Computed values

[r2SCAN+rVV10] AuCu3-type LuPd3, (111)-oriented surface: electron work function = 4.31 eV